Computed values

* isolated neutral Cd–W atom pair, lowest electronic state found, spin-unrestricted: scalar-relativistic r2SCAN ⟨S^2⟩ at 0.4 Å separation 3.04, ⟨S^2⟩ at 0.45 Å separation 2.05, ⟨S^2⟩ at 0.5 Å separation 2.01, ⟨S^2⟩ at 0.6 Å separation 6.01, ⟨S^2⟩ at 0.7 Å separation 2.03, ⟨S^2⟩ at 0.8 Å separation 2.02
* an isolated pair of neutral C and Si atoms, lowest electronic state found, spin-unrestricted: scalar-relativistic r2SCAN ⟨S^2⟩ at 1.3 Å separation 0.36, ⟨S^2⟩ at 1.4 Å separation 2.02, ⟨S^2⟩ at 1.5 Å separation 2.02
* isolated neutral V–Zr atom pair, lowest electronic state found, spin-unrestricted: scalar-relativistic r2SCAN ⟨S^2⟩ at 0.6 Å separation 0.75, ⟨S^2⟩ at 0.7 Å separation 0.75, ⟨S^2⟩ at 0.8 Å separation 0.76, ⟨S^2⟩ at 0.9 Å separation 0.76, ⟨S^2⟩ at 1 Å separation 0.75, ⟨S^2⟩ at 1.1 Å separation 0.75
* isolated neutral S–Mn atom pair, lowest electronic state found, spin-unrestricted: scalar-relativistic r2SCAN ⟨S^2⟩ at 1.1 Å separation 8.75, ⟨S^2⟩ at 1.2 Å separation 8.76, ⟨S^2⟩ at 1.3 Å separation 8.76, ⟨S^2⟩ at 1.4 Å separation 8.76, ⟨S^2⟩ at 1.5 Å separation 8.77, ⟨S^2⟩ at 1.6 Å separation 8.79
* isolated neutral C–Os atom pair, lowest electronic state found, spin-unrestricted: scalar-relativistic r2SCAN ⟨S^2⟩ at 0.5 Å separation 0.00, ⟨S^2⟩ at 0.6 Å separation 0.00, ⟨S^2⟩ at 0.7 Å separation 0.21, ⟨S^2⟩ at 0.8 Å separation 0.58, ⟨S^2⟩ at 0.9 Å separation 0.00, ⟨S^2⟩ at 1 Å separation 0.00
* isolated neutral Tl–Pb atom pair, lowest electronic state found, spin-unrestricted: scalar-relativistic r2SCAN ⟨S^2⟩ at 1.6 Å separation 0.75, ⟨S^2⟩ at 1.8 Å separation 0.75, ⟨S^2⟩ at 2 Å separation 0.75, ⟨S^2⟩ at 2.2 Å separation 3.76, ⟨S^2⟩ at 2.4 Å separation 3.76, ⟨S^2⟩ at 2.6 Å separation 3.76
* isolated neutral Cl–La atom pair, lowest electronic state found, spin-unrestricted: scalar-relativistic r2SCAN ⟨S^2⟩ at 1.2 Å separation 6.01, ⟨S^2⟩ at 1.3 Å separation 1.01, ⟨S^2⟩ at 1.4 Å separation 2.01, ⟨S^2⟩ at 1.5 Å separation 2.01, ⟨S^2⟩ at 1.6 Å separation 2.00, ⟨S^2⟩ at 1.8 Å separation 0.00
* isolated neutral Si–Sn atom pair, lowest electronic state found, spin-unrestricted: scalar-relativistic r2SCAN ⟨S^2⟩ at 0.25 Å separation 0.00, ⟨S^2⟩ at 0.3 Å separation 2.01, ⟨S^2⟩ at 0.35 Å separation 2.01, ⟨S^2⟩ at 0.4 Å separation 2.01, ⟨S^2⟩ at 0.5 Å separation 2.00, ⟨S^2⟩ at 0.6 Å separation 2.00
* isolated neutral N–Br atom pair, lowest electronic state found, spin-unrestricted: scalar-relativistic r2SCAN ⟨S^2⟩ at 0.9 Å separation 2.01, ⟨S^2⟩ at 1 Å separation 2.01, ⟨S^2⟩ at 1.1 Å separation 2.01, ⟨S^2⟩ at 1.2 Å separation 2.01, ⟨S^2⟩ at 1.3 Å separation 2.01, ⟨S^2⟩ at 1.4 Å separation 2.01
* isolated neutral As–Nb atom pair, lowest electronic state found, spin-unrestricted: scalar-relativistic r2SCAN ⟨S^2⟩ at 0.7 Å separation 0.00, ⟨S^2⟩ at 0.8 Å separation 0.00, ⟨S^2⟩ at 0.9 Å separation 0.00, ⟨S^2⟩ at 1 Å separation 0.00, ⟨S^2⟩ at 1.1 Å separation 2.00, ⟨S^2⟩ at 1.2 Å separation 2.00
* isolated neutral Ag–In atom pair, lowest electronic state found, spin-unrestricted: scalar-relativistic r2SCAN ⟨S^2⟩ at 1.4 Å separation 2.01, ⟨S^2⟩ at 1.5 Å separation 2.01, ⟨S^2⟩ at 1.6 Å separation 0.00, ⟨S^2⟩ at 1.8 Å separation 0.00, ⟨S^2⟩ at 2 Å separation 0.00, ⟨S^2⟩ at 2.2 Å separation 0.00
* isolated neutral Ar–Os atom pair, lowest electronic state found, spin-unrestricted: scalar-relativistic r2SCAN ⟨S^2⟩ at 0.7 Å separation 0.00, ⟨S^2⟩ at 0.8 Å separation 0.00, ⟨S^2⟩ at 0.9 Å separation 2.01, ⟨S^2⟩ at 1 Å separation 2.01, ⟨S^2⟩ at 1.1 Å separation 2.01, ⟨S^2⟩ at 1.2 Å separation 2.01